First-principles data

the gas-phase reaction Ti(SiH3)(NMe2)3 → Ti(NMe2)3 + SiH3 was studied in PBE0-D3(BJ), where its Ti-Si internuclear distance to the outgoing ligand in the undissociated reactant equals 2.607 Å, its total bond order to the leaving ligand (Wiberg-Mayer analysis) equals 0.78, its relaxed bond force constant k$_{relaxed}$ for the bond that dissociates equals 101 N/m, its Q$_{Bader}$(L), L = leaving ligand, reactant geometry equals -0.48 e and its electronic dissociation energy with fragments kept at their geometries in the reactant equals 270 kJ mol⁻¹.